DFT-r2SCAN predicts that an O atom (bonded to 1 In, 2 Ga and 1 Zn at 1.91 to 2.34 Å) in a-InGaZnO₄ cooled at a rate of 270 × 10¹² K/s (pristine, quenched model 4) (remark: such values missed their lab check; a learned potential made the glass) has a ¹⁷O quadrupolar coupling constant C_Q of 2.33 MHz and a quadrupolar asymmetry parameter η_Q of 0.79.

r2SCAN+rVV10 on r2SCAN geometries gives one impact of a neutral 15 eV He atom on pristine tungsten (100) surface (incident along the normal, on a line that passes 0.55 Å from W at the top and 1.49 Å from W 1.5 Å below the top, slab at 0 K, at the moment of the greatest force on the projectile) (remark: not checked against measurements; one trajectory, not a mean) a potential energy change ΔE_pot from the resting slab and far-off projectile of 11.89 eV.

DFT-PBEsol gives non-polar orthorhombic (Pbcn) Hf0.5Zr0.5O2 with Ga on 3.12% of the cation sites and Ta on 3.12% of the cation sites (stress-free, one quasi-random Hf15Zr15GaTaO64 cell) (remark: not checked against measurements) an energy above the polar orthorhombic phase (Pca2_1) of 65.4 meV per formula unit.

optB86b-vdW on r2SCAN geometries predicts that a silicon atom occupying a nitrogen lattice site (Si_N) in dititanium nitride (Ti₂N) (space group P4₂/mnm) (remark: not checked against measurements) has a solution energy of Si relative to bulk Si and N₂ of 5.58 eV.

LAK on r2SCAN geometries predicts that a Ga atom (bonded to 4 O; 2.60 Å from the defect) at interstitial H (charge -1; as H on metal; nearest metals Ga at 1.6 Å, Ga at 2.2 Å, Ga at 2.5 Å, Ga at 2.6 Å and Ga at 3.2 Å) in amorphous Ga₂O₃ (a-Ga₂O₃) (remark: such values missed their lab check; a learned potential made the glass; usually not the lowest form at this charge; includes a lasting rearrangement of the glass) has a nuclear quadrupole coupling constant C_Q of ⁷¹Ga of -15.1 MHz.

r2SCAN+rVV10//rev-vdW-DF2 gives the dissociation of adsorbed AlHI₂ into adsorbed AlI₂ and H on the Al/Co-terminated CoAl(110) surface (remark: this method puts whole depositions too far uphill; an adsorbate has partly split; a bond is so stretched that an adsorbate may be little more than its pieces; the slab's lower magnetic state isn't used) an energy change of the surface reaction, each species adsorbed on its own of -0.51 eV.

HSE06-D3(BJ)//r2SCAN+rVV10 predicts that the etch step (*GeH)(*Si)2SiF + HF(g) + H2O(g) → (*Si)2SiF2 + *GeH2 + H2O(g) (HF breaking the Si-Ge dimer bond, with H2O as the proton's relay) on Si₀.₅Ge₀.₅(100)(2×1) with two H per dimer (one on each atom) (silicon atom with starting bonds of 1.62 Å to fluorine, 2.35 and 2.36 Å to silicon and 2.46 Å to germanium, losing the 2.46 Å bond, 1.22 nm² simulation cell) (remark: its k-points omit Γ, so the gap may be too wide; one random arrangement of the alloy) has a calculated electronic band gap of the thin slab prior to the step, with surface states included of 2.00 eV, a slab valence band maximum (VBM) including surface states, relative to vacuum, before reaction of -5.45 eV, a vacuum-referenced lowest unoccupied eigenvalue of the slab prior to the step of -3.45 eV, a calculated post-step slab gap (thin slab, incl. surface states, free of gaseous products) of 2.11 eV, an E_HOMO − E_vac of the slab (after the step, any gaseous product desorbed) of -5.46 eV and a bottom of the slab's unoccupied states relative to vacuum at the end of the step, with any evolved gas removed of -3.35 eV.

transition-state theory on rev-vdW-DF2//r2SCAN+rVV10 predicts that tetrakis(dimethylamido)hafnium adsorbed on a full inhibitor layer of N,N-dimethylaniline (bound by PhNMe2 → C8H10N* + ½ H2; 1.9 per nm²), less one molecule per cell, on clean (0001) surface of ruthenium (surface cell area 1.57 nm², p = 10 Pa) (remark: not checked against measurements; with estimated vibrations) has a log10 θ_eq of the intact molecule at 250 °C, neglecting reactions of -0.9.

harmonic transition-state theory on optB88-vdW//rev-vdW-DF2 predicts that the reaction CH3CH2CH2CH2* → CH3CH2CH2CH* + H* on Al/Sc-terminated Al3Sc(111) (remark: the same calculation in rev-vdW-DF2 missed its lab check on barriers) has a log10 k_fwd (s⁻¹) at 200 °C of 4.5, a log10 k_fwd (s⁻¹) at 300 °C of 6.0, a log10 k_fwd (s⁻¹) at 400 °C of 7.1 and a log10 of the reverse reaction rate per site in s⁻¹ at unit coverages and 300 °C of 2.0.

DFT-HSE06 predicts that a gallium–hydrogen defect pair (Ga_Si–Hᵢ) in α-quartz silicon(IV) oxide (space group P3₂21) (charge -1, spin 1/2, about C1 symmetry, nucleus: O with 1 Si at 1.59 Å, 1 H at 1.66 Å and 1 Ga at 1.93 Å, 1.93 Å from the atom with the most spin) (remark: this charge is never the stable one) has a ¹⁷O isotropic hyperfine coupling constant of -75.0 MHz, an anisotropic part b of the ¹⁷O hyperfine interaction (A∥ = a_iso + 2b) of -12.6 MHz, a spin density integrated over the atom's Voronoi cell of 0.082 electrons, a PAW-sphere s spin population of the atom of 0.008 electrons and an integrated p spin density inside the atomic PAW sphere of 0.058 electrons.

r2SCAN+rVV10 predicts that the band of the bend of OH bonded to two Al (the 3rd highest in wavenumber of 4 such; 2 modes per cell) at the reacting site after the step O-H* + Hf(MeCp)2Me(OMe) → O-Hf(MeCp)2(OMe)* + CH4 on surface-hydroxylated α-Al₂O₃(0001) with bridge-bonded OH at an areal density of 15.3 nm⁻² (simulation cell of 1.4 nm²) (remark: such values missed their lab check in r2SCAN+rVV10; the product may have lower forms; less sure, as it couples to atoms that were held) has a harmonic band position averaged over modes with intensities as weights of 681 cm⁻¹.

B3LYP-D4/C-PCM gives Si–Si bond rupture in aqueous medium with HF₂⁻ as the etching species (silicon represented by the cluster SiF₃–SiH₃) (associative pathway, 3 additional explicit waters, etchant concentration 1 mol/L) (remark: this method missed its lab check) a rise in G at 25 °C evaluated between the same two points as the ωB97M-V barrier of 78.5 kJ/mol.